CaMnOS(100) surface [Cmc2₁, no. 36] (t_film = 9.4 Å) was studied in HSE06 (remark: not the ground state), where its average nearest-neighbor distance equals 2.133 Å, its film thickness t from the outermost nuclear positions equals 7.795 Å and its shortest interatomic distance equals 1.887 Å.
Within GGA-PBEsol, BaTiRhP₂(100) surface [I4̄m2, no. 119] (t_film = 3.9 Å) is found to have a WF of 3.8 eV.
The (010) surface of KNa2P [Pmmn] (12.8 Å film) was studied in r2SCAN+D3(BJ), where its surface energy per unit area equals 0.5 J/m2.
Within r²SCAN, the (001) surface of K2MgGeSe4 [I-42m] (10.0 Å film) is found to have an electron affinity (EA) of 4.5 eV.
Within HSE06, ScAsSe [Pnma, no. 62] is found to have a calculated band-gap energy of 0.4 eV.
Within EAM (force field), AgCu5 [P4/mmm] (remark: without LO-TO splitting) is found to have a highest optical phonon frequency at Γ of 253 cm⁻¹.
Si_{Al} in Ti₃ZnAl [C2/c, no. 15] (substituted fraction x = 1/6) was studied in GGA-PBEsol, where its substitutional energy equals -0.5 eV.
A sheet of CdBr2 [R-3m] (4 layers) was studied in rVV10 (remark: doubtful), where its hole effective mass mh* harmonically averaged over directions equals 3.415 m0.